Hg3Li (space group P63/mmc, no. 194), (0001) face, 4.8 Å film by DFT-PBEsol (remark: doubtful: it includes the strain energy of another functional's geometry) → surface energy 0.56 J/m²
C40 chromium disilicide, silicon-site phosphorus, 1 in 18 by DFT (LDA) (remark: doubtful: the moment doesn't fit the electron count, so bands are partly filled on this k-mesh) → net spin moment of the cell 0.849 μB, largest spin moment on one atom 0.251 μB
AlGaAs2 (space group Cm), (010) surface, 4.0 Å film by DFT (LDA) → surface energy 0.68 J/m²
Ta4CN2 (space group I4/mmm, no. 139) by DFT (r2SCAN) → lattice constant a 4.411 Å, lattice constant c 8.639 Å
TaMoS3Se (space group P3m1, no. 156) by r2SCAN+SOC → density of states within about 0.4 eV of the Fermi level 0.331 states/eV per atom
Al2TeSe (space group R3m, no. 160), free-standing 2D crystal, 3 layers by HSE03 → calculated band gap 1.58 eV
As2Se3 (space group P21/c), sheet, 2 layers by PBE+D3 → calculated band gap 1.34 eV [experiment: bulk As2Se3 (P21/c): band gap = 2.1 eV (crystalline)]
MgZn5O6 (space group P3m1, no. 156), neutral oxygen vacancy (site 6 of 6), 36-atom cell, from the pure elements by MACE-MPA-0+D3(BJ) (machine-learned potential) → defect formation energy 5.99 eV
L12 Fe3Pd (space group Pm-3m), (111) surface, 8.5 Å film by MEAM (force field) → surface energy 1.98 J/m²
Fe2P-type Pt2Ge (space group P-62m), (10-10) surface, 17.7 Å film by DFT-PBEsol → work function 5.13 eV
silver subfluoride (Ag2F) (space group P-3m1, no. 164), neutral fluorine interstitial, 27-atom cell by DFT (r2SCAN) → density of states within about 0.4 eV of the Fermi level 0.106 states/eV per atom
TaWMoP3 (space group P3m1, no. 156), phosphorus-site carbon (next to 3 Ta and 3 W), 1 in 12 by DFT-PBEsol → density of states within about 0.4 eV of the Fermi level 0.392 states/eV per atom
GeSc2SeTe3 (space group Imm2, no. 44), (100) face, 8.7 Å film by DFT-PBE → ionization potential 4.68 eV
SrAg2AlSb (space group I4mm, no. 107) by DFT (LDA) → density of states within about 0.4 eV of the Fermi level 0.289 states/eV per atom
PdTa2S3Se3, free-standing 2D crystal by DFT-PBE → lattice constant a 3.327 Å, lattice constant b 18.76 Å, mean distance to the nearest neighbour 2.467 Å, height between the outermost atoms 3.844 Å, mean distance from S to its 3 nearest neighbours 2.448 Å
yttrium niobate (space group P2/c, no. 13), niobium-site tungsten, 1 in 4 by DFT (r2SCAN) → lattice constant a 5.111 Å, lattice constant b 5.443 Å, lattice constant c 5.305 Å, mean distance from the doped site to its 4 nearest neighbours 1.910 Å, change in volume per atom 0.048 %
Mo4SSe3Te4 (space group P3m1), neutral Mo-on-Se antisite (site 3 of 3), 48-atom cell, from the pure elements by rVV10 (remark: doubtful) → defect formation energy 4.67 eV
galena (PbS) (space group Fm-3m) by DFT-PBE (remark: doubtful: it includes the strain energy of another functional's geometry) → energy of formation -0.55 eV per atom [experiment: formation enthalpy = -100.4 kJ/mol, or -0.5203 eV/atom (298 K)]
cubic lutetium dihydride, neutral lutetium vacancy, 24-atom cell, Lu-rich by PET-MAD-S 1.6 (machine-learned potential) → defect formation energy 1.92 eV
SrNi2Ge2 (space group I4/mmm), (100) surface, 6.3 Å film by DFT-PBE → mean distance to the nearest neighbour 2.496 Å, distance between the film's outermost nuclei 4.588 Å, shortest distance between two atoms 2.269 Å
copper(I) sulfide (space group Cmcm, no. 63), sulfur-site phosphorus, 1 in 8 by PET-OMAD-S (machine-learned potential) → substitution energy 0.88 eV
δ-Al3Ni2 by DFT-PBE → volume 13.9 Å³ per atom
BaPbSSe (space group R3m, no. 160) by SevenNet-0 (machine-learned potential) (remark: without LO-TO splitting) → top optical phonon 189 cm⁻¹
4H-germanium, (0001) face, 6.7 Å film, hydrogen-capped by rSCAN → calculated smallest direct gap 1.041 eV
Ni3Ga4 (space group C2/m, no. 12), (001) face, 9.1 Å film by DFT-PBEsol → work function 4.51 eV
wurtzite cadmium oxide (space group P63mc, no. 186), (10-10) face, 15.5 Å film by DFT (r2SCAN) → ionization potential 5.66 eV
rock-salt barium selenide (space group Fm-3m, no. 225), neutral hydrogen at an interstitial site, 32-atom cell by DFT-PBEsol → calculated widest gap near the Fermi level 1.002 eV, calculated gap between filled and empty levels 0.424 eV [experiment: undoped BaSe (NaCl type, Fm-3m): band gap = 3.42 eV (single crystal, 2 K, indirect, X conduction band to Gamma valence band)]
Hf2Zr2Se3STe4, free-standing 2D crystal by DFT-PBEsol → energy of mixing from HfZrSe2Te2 and HfZrS2Te2 as such sheets 0.087 meV/atom
HfNbS4 (space group P-3m1, no. 164), hafnium-site scandium, 1 in 4 by PBE+D3(BJ) → substitution energy 0.21 eV
Fe3Co2Ni (space group P4/mmm, no. 123), (110) face, 4.1 Å film by DFT-PBE → density of states within about 0.2 eV of the Fermi level 0.677 states/eV per atom, spin polarisation near the Fermi level -58.23 %, largest spin moment on one atom 2.921 μB
WMoSeTe3 (space group P3m1), Bi substituting for Se, 1 in 4 by DFT-PBEsol (remark: doubtful: it includes the strain energy of another functional's geometry) → substitution energy 1.84 eV
wurtzite indium nitride (space group P63mc, no. 186), (11-20) face, 3.5 Å film by DFT-PBE → ionization potential 5.39 eV